Calculated properties

Q: What does r2SCAN+U give for MnScO3 (space group P63cm)?
A: The average vibrational frequency of the manganese atoms is 272 cm⁻¹, the average vibrational frequency of the scandium atoms is 266 cm⁻¹ and the average vibrational frequency of the oxygen atoms is 447 cm⁻¹.